Computed values

HSE06 predicts that the (10-10) surface of Ti2GaN in P63/mmc (5.2 Å film) has a work function of 4.38 eV. PBEsol predicts that HfAuAl(10-10) in P-62m, No. 189 (5.8-Å-thick slab) has a theoretical band gap of 0.00 eV. r²SCAN+D4 predicts that a Na dopant on a Ba site (Na_Ba) in BaSbSe2F in P2_1/c, No. 14 (1 out of 8) has a substitution energy of 4.49 eV. HSE06 predicts that Co4Si3Ge in Cm, No. 8 has a theoretical band gap of 0.00 eV. HSE06 predicts that Zn substituting for Mo in MoAl5 in R-3c (12.5% Zn) has a density of states within about 0.4 eV of the Fermi level of 0.257 states/eV per atom. r²SCAN+D4 predicts that a 2D sheet of Sb2Te3 (diantimony tritelluride) in P-3m1, No. 164 (thickness 1 layer) has an ionization energy of 5.07 eV. HSE06 predicts that a S dopant on an I site (S_I) in Sr2ZnO2I2 in C2/m, No. 12 (1 out of 12) (remark: doubtful: the result may have an error that comes from the set-up or the analysis) has a mean distance from the doped site to its 5 nearest neighbours of 2.948 Å. LDA predicts that L12 MnPd3(111) in Pm-3m, No. 221 (11.1-Å-thick slab) has a net magnetic moment of 1.13 μB/atom. r2SCAN predicts that TaNbC in P3m1 has a volume of 14.0 Å³/atom. PET-OMat-S (machine-learned potential) predicts that Ba3CaMg4P4H4 in I4mm, No. 107 has a shear modulus (Hill average) of 23.23 GPa, a Young's modulus (Hill average) of 58.05 GPa, a highest zone-centre vibration of the computed cell of 925.8 cm⁻¹, an energy of mixing from BaMgPH and CaMgPH in the P4/nmm structure of 8.491 meV/atom, a Poisson's ratio (Hill average) of 0.249 and a longitudinal speed of sound in a polycrystal of 4.594 km/s. r2SCAN gives Y4Ag2ZnAl(10-10) in R-3m, No. 166 (7.3-Å-thick slab) a density of states within about 0.2 eV of the Fermi level of 0.908 states/eV per atom. PBEsol gives neutral antisite vanadium on the Nb sublattice in NbVGe2Sb2 in P4mm, No. 99 (periodic cell with 24 atoms) a density of states within about 0.4 eV of the Fermi level of 0.363 states/eV per atom. PET-MAD-S 1.6 (machine-learned potential) gives a neutral Ti vacancy defect (v_Ti) in TiNbC in R-3m, No. 166 (24-atom supercell, referenced to the pure elements) a formation energy of 4.75 eV. PBEsol predicts that the (11-20) surface of Ti4AuAsN2 in P-6m2 (7.7 Å film) has a work function of 3.75 eV. r2SCAN predicts that TiTaMnIr(110) in F-43m, No. 216 (4.3-Å-thick slab) (remark: doubtful) has a work function of 4.48 eV. WC gives CsTlO2 in R-3m, No. 166 a bulk modulus of 78 GPa.